{"formula": "the reaction acac* → CH3C(O)CHC(CH2)O* + H* on Ni(111)", "case": "acac: acetylacetonate", "xc": "RPBE//rev-vdW-DF2", "remark": "not checked against measurements", "reaction energy at infinite separation of the adsorbed species [eV]": 0.05}